Simulation summary

MACE-MPA-0 (machine-learned potential) run on Y₆BiO₁₂ (space group R-3), -4.5% biaxial strain in the (11-20) plane, other dimensions held finished: softest optical mode frequency at q = 0 (negative if unstable) = 122.3 cm-1
rVV10 run on InGaTe2 (space group P3m1), +2.4% biaxial strain in the (0001) plane finished: volume per atom = 35.3 Å³ per atom
r²SCAN run on Ca3Ga2O6 (space group I4/mmm), at 9 GPa finished: static dielectric constant κ = 22.2
r²SCAN+D3(BJ)-ATM run on GaTaO₄ (space group F-43m) finished: formation energy = -2.51 eV per atom
PET-OMAD-S (machine-learned potential) run on SrCaNH (space group R3m) finished: softest optical mode frequency at q = 0 (negative if unstable) = 169.2 cm-1
GGA-PBEsol run on SrAuSb (space group P-6m2), -1.6% uniaxial strain along [11-20] finished: N(E) within ~0.2 eV of EF = 0.218 states/eV per atom, strain energy = 2.306 meV atom⁻¹, uniaxial stress σ (positive in tension) = -1.517 GPa
GGA-PBEsol run on Zr₂Ir₃In₂ (space group R-3m) finished: computed band gap = 0.00 eV
SevenNet-0 (machine-learned potential) run on Na₃HF₂ (space group Immm), +1.6% uniaxial strain along [001], other dimensions held finished: strain energy = 0.641 meV atom⁻¹, uniaxial stress σ (positive in tension) = 0.947 GPa